First-principles data

rhombohedral WTeO6 in R-3, (0001) in-plane biaxial strain of +1% / PBE / calculated bandgap energy: 1.6 eV
trigonal MoPtSe2Te2 in P3m1 / LDA / average volume per atom: 22 Å3/atom
orthorhombic ordered Zr0.25Ti1.75N in Amm2, [001] axis strained uniaxially by -1% / PBE (remark: without LO-TO splitting) / highest phonon wavenumber at q = 0 (without LO–TO splitting): 628 cm^-1
La2FeAlO6 in Fm-3m / PBEsol (remark: doubtful) / net spin moment: 0.5 Bohr magnetons per atom
trigonal ScGe2SbTe5 in P3m1, under +1.5% shear between [1-100] and [0001] / r2SCANh / calculated bandgap energy: 0.7 eV
beta-quartz germanium oxide in P6222 / PBE / ΔHf: -1.5 eV atom⁻¹; vs lab value: GeO2 (phase not stated): formation enthalpy -2.004 eV/atom (298 K)
fluorite-type CoSi2 in Fm-3m / PBE / DOS within ~0.2 eV of EF: 0.354 states/eV per atom / average Fermi velocity: 7.292 10⁵ m/s
ScSbSe2Te, 2D sheet, biaxial in-plane strain ε = +2% / PBE (remark: doubtful) / EA: 4.1 eV
rutile hafnium dioxide in P42/mnm, ε = +3% along [110], all other strain components zero / HSE03 / calculated bandgap energy: 5.2 eV; vs lab value: unstrained HfO2 (phase not stated): band gap 5.9 eV
ZrNbSi2 in Pmmm / PW91 (remark: doubtful: it includes the strain energy of another functional's geometry) / ΔHf: -0.4 eV atom⁻¹
tetragonal Cu2CeGe2 in I4/mmm / r2SCAN / net spin moment: 0.2 Bohr magnetons per atom
orthorhombic CoFeB2 in Amm2 / revPBE / net spin moment: 0.2 Bohr magnetons per atom